| crystal | symmetry | system | functional | remark | result |
|---|---|---|---|---|---|
| Ba-Pd-Zn compound BaPdZn$_{2}$ | R$\bar{3}$m | - | DFT-HSE06 | - | calculated energy gap 0.00 eV |
| SiSe$_{2}$O$_{6}$ | P2$_{1}$/c | - | DFT-PBEsol | - | E$_{f}$ -1.46 eV/atom |
| Pt-Au compound Pt$_{5}$Au | P4/mmm | at a pressure of 10 GPa | DFT-HSE06 | - | frequency of the lowest Γ-point optical mode (negative values denote imaginary frequencies) 58.87 1/cm |
| Sr-Ga compound SrGa$_{6}$ | P4/mmm | - | DFT-r2SCAN | - | volume per atom 20.8 Å³ per atom |
| Y2SiMoO8 | I-4 | +1.2% biaxial strain in the (001) plane | DFT-PBEsol | - | frequency of the lowest Γ-point optical mode (negative values denote imaginary frequencies) 96.57 1/cm; average ε$_{∞}$ 4.758; n$_{∞}$ (orientational average) 2.181; signed birefringence (n$_{ε}$ − n$_{ω}$) -0.099 |
| lanthanum hafnium oxide La$_{2}$HfO$_{5}$ | C2/c | - | SevenNet-0 (machine-learned potential) | - | E$_{f}$ -3.55 eV/atom |
| K2NiF4-type Rb2ZnF4 | I4/mmm | - | DFT-PBEsol | - | volume per atom 16.6 Å³ per atom |
| calcium yttrium titanium oxide CaY$_{2}$TiO$_{6}$ | R3 | - | DFT-PBEsol | - | static k value 19.3 |
| Zr-Ti-Cu compound ZrTiCu | Imma | - | DFT-HSE06 | - | electronic density of states near the Fermi level (within about 0.2 eV) 1.060 states/eV per atom |
| Zr-Cu-Ga compound ZrCu$_{2}$Ga | Fm$\bar{3}$m | -2.25% uniaxial deformation along [111] | SevenNet-0 (machine-learned potential) | - | frequency of the lowest Γ-point optical mode (negative values denote imaginary frequencies) 108.1 1/cm |
| molybdenum gallium arsenide MoGaAs | P4/nmm | at the lattice parameters of TaGaAs | mBEEF | - | electronic density of states near the Fermi level (within about 0.2 eV) 0.125 states/eV per atom |
| Sr2LaTaO6 | R-3 | - | rev-vdW-DF2 | doubtful: it includes the strain energy of another functional's geometry | E$_{f}$ -3.32 eV/atom |
| cadmium zinc selenide CdZn$_{2}$Se$_{3}$ | P3m1 | at a pressure of 3 GPa | QSGW | - | calculated direct band gap 2.594 eV |
| ordered Cs$_{0.5}$K$_{0.5}$MgSb$_{0.25}$P$_{0.75}$ | I4mm | - | DFT (LDA) | - | hole conductivity effective mass (directional harmonic mean) 0.621 m0; Voigt–Reuss–Hill shear modulus 15.32 GPa; VRH-averaged elastic modulus E 38.64 GPa; c$_{11}$ 66.79 GPa; c$_{12}$ 8.88 GPa |
| CuAgCdSiSe$_{2}$Te$_{2}$ | P1 | - | DFT-HSE06 | - | E$_{f}$ -0.39 eV/atom |
| Ni-Au-Ga compound Ni$_{4}$AuGa$_{3}$ | P4/mmm | - | OFR2 | doubtful: it includes the strain energy of another functional's geometry | E$_{f}$ -0.29 eV/atom |